First-principles data

According to DFT-r2SCAN, Hf$_{5}$BN$_{4}$ (space group I4/m) has a net spin moment of 0.00 μ_B/atom.
According to r2SCAN+rVV10, double perovskite Sr$_{2}$InTaO$_{6}$ has a net spin moment of 0.00 μ_B/atom.